Calculated properties

Ir7Ga (Fm-3m) by HSE → calculated band gap 0.00 eV